Computed values

HSE06 hybrid DFT run on O vacancy in the vicinity of the a-InGaZnO4/a-SiO2 interface, 3.2 Å into the amorphous SiO2 from interface 1, at a site bonded to 2 Si (remark: one site in one model; a metastable level; this method missed its lab check) finished: Fermi level above the amorphous InGaZnO4 VBM at which charge states +1 and 0 have equal formation energy = 1.06 eV, conduction band minimum of amorphous InGaZnO4 minus the (+1/0) charge transition level = 1.56 eV, Fermi level above the amorphous SiO2 VBM at which charge states +1 and 0 have equal formation energy = 1.65 eV, conduction band minimum of amorphous SiO2 minus the (+1/0) charge transition level = 5.82 eV
HISS run on an O vacancy near the interface of amorphous Al2O3 on amorphous InGaZnO4, 2.5 Å into the amorphous InGaZnO4 from interface 2 (remark: one site in one model; a metastable level in HSE06; a nearby site is lower; a lower state of another sort isn't counted; the same calculation in HSE06 missed its lab check) finished: Fermi level above the amorphous InGaZnO4 VBM at which charge states +1 and 0 have equal formation energy = 1.56 eV